Simulation summary

We ran ωB97M-V with measured sublimation enthalpies and rev-vdW-DF2's formation energy of the solid on the reaction 2 Ni(acac)2(g) + SiCl4(g) + 16 H2(g) → Ni2Si(s) + 10 C2H4(g) + 4 HCl(g) + 8 H2O(g) (acac: acetylacetonate) (remark: this method missed its lab check) and found that its reaction enthalpy ΔH at T = 298 K is 1.74 eV.